Compound  Space group  Case  Functional  Remark  ΔHf [eV atom⁻¹]
rhombohedral BiSbSe₃  R3m, #160  2D form, 1-layer-thick film  PBEsol+D3(BJ)  -  -0.24
trigonal ScGe₂SbSe₅  P3m1, #156  2D form, 1-layer-thick film  LDA  doubtful: it includes the strain energy of another functional's geometry  -0.59
hexagonal BAs (boron arsenide)  P6₃/mmc, #194  -  PET-MAD-S 1.6 (machine-learned potential)  doubtful: it includes the strain energy of another functional's geometry  0.25
FeCo2Ni  P4/mmm  -  MACE-MPA-0 (machine-learned potential)  -  -0.01
tetragonal CaCo₂Ge₂  I4/mmm, #139  -  PET-OMat-S (machine-learned potential)  -  -0.47
cubic ordered Na₀.₇₅Li₁.₂₅O  P-43m, #215  -  MACE-MPA-0 (machine-learned potential)  -  -1.56
tetragonal Ti₅C₂N₃  I4/mmm, #139  -  GGA-PBE  -  -1.47
monoclinic ordered Hf₀.₅Zr₀.₅O₂  P2₁, #4  -  GGA-PBEsol  -  -3.58
monoclinic ordered Mg₀.₅Hg₀.₅I₂  P2₁/m, #11  -  PET-MAD-S 1.6+D3(BJ) (machine-learned potential)  -  -1.00
Cd2HgZnS4  P3m1  -  LDA  -  -0.64
La2GaAlO6  I4/m  -  GGA-PBEsol  -  -3.09
alpha-Na₂MgPb  -  -  GGA-PBE  -  -0.15